formula & space group & system & functional & remark & minimum site-exchange energy of two unlike atoms [eV] \\
\hline
MgIn$_2$GeN$_4$ & I$\bar{4}$2m, No. 121 & - & DFT-r2SCAN & - & 0.29 \\
Zr$_4$Ni$_2$N & Fd$\bar{3}$m, No. 227 & - & DFT-r2SCAN & - & 0.95 \\
CaZr4N5 & I4/m & - & DFT-r2SCAN & - & -0.13 \\
B2 HfCo & - & - & DFT-r2SCAN & - & 3.63 \\
Ca$_2$Cu & Pnma, No. 62 & - & r²SCAN+rVV10 & another defect is cheaper & 2.85 \\
CuGa$_2$AsSe$_2$ & I$\bar{4}$m2, No. 119 & - & r²SCAN+rVV10 & - & 0.64 \\
AgCuHgSnS$_4$ & I$\bar{4}$, No. 82 & - & DFT-r2SCAN & - & 0.14 \\
Fe3Pt4Cu & P4/mmm & elements: metals & DFT-r2SCAN & - & -0.02 \\
zinc-blende GaAs & - & - & r²SCAN+rVV10 & - & 2.66 \\
Mn$_3$GeC & Pm$\bar{3}$m, No. 221 & - & DFT-r2SCAN & - & 2.38 \\
HfFeGe2 & Pbam & - & DFT-r2SCAN & - & 2.19 \\
AgIn$_3$As$_2$Te$_2$ & C2, No. 5 & elements: metals & r²SCAN+rVV10 & - & 0.17 \\